Ti2CN (I41/amd), Mn on Ti's site, an ordered alloy; PBEsol on r²SCAN geometries; magnetic moment of Mn: 1.74 μB
NbC (Fm$\bar{3}$m), Mn diffusion via vacancies, on the Nb sublattice, in a pair with one Nb vacancy; optB86b-vdW on r²SCAN geometries; magnetic moment of Mn (at the transition state): 1.73 μB
ZrC (Fm$\bar{3}$m), Mn diffusion via vacancies, on the C sublattice, in a pair with one C vacancy; RPBE on r²SCAN geometries; magnetic moment of Mn (at the transition state): 2.05 μB
MoP (P$\bar{6}$m2), substitutional Mn on the Mo site; RPBE on r²SCAN geometries; magnetic moment of Mn: 2.28 μB